Calculated properties

compound & symmetry & case & method & calculated electronic band gap [eV] \\
\hline
CdO$_2$Rb$_2$ & I4/mmm & - & LDA & 1.7 \\
GeMgV & P4/nmm & P = 6 GPa & PBEsol & 0.0 \\
HgMgS$_5$Zn$_3$ & R3m & - & DD-r2SCANH+SOC & 2.5 \\
Ag$_2$CdTe$_4$V & I$\bar{4}$2m & - & HSE03 & 0.0 \\